Simulation summary

[ωB97M-V/C-PCM//B3LYP-D4] aqueous cleavage of the Si-C bond of Si(OH)F2-CH2SiH3 (a cluster model of SiC or SiCO) by water (helped by NH3), plus 3 explicit H2O, etchant conc. 1 M, proceeding associatively (remark: this method missed its lab check): Gibbs free energy of activation ΔG‡ at 25 °C for the greatest climb from the reactants or any previously reached minimum = 135.5 kJ/mol, log10 of the per-bond transition state theory rate in s⁻¹ at 25 °C in 1 M etchant = -10.9
[ωB97M-V/C-PCM//B3LYP-D4] aqueous-phase F⁻ attack that cleaves the Si–N bond of the SiN_x model cluster SiF3-NHSiH3, plus 6 explicit H2O, etchant conc. 1 M, proceeding associatively (remark: this method missed its lab check; another path, with a much lower barrier, may be taken instead; ωB97M-V's Si-N barriers are far below those from measured etch rates): Gibbs free energy of activation ΔG‡ at 25 °C for the greatest climb from the reactants or any previously reached minimum = 34.1 kJ/mol, log10 of the per-bond transition state theory rate in s⁻¹ at 25 °C in 1 M etchant = 6.8